Simulation summary

Compound	System	Theory	Workfunction [eV]
B32 LiAl	(1 0 0) facet, terminated by LiAl over LiAl	r²SCAN	3.77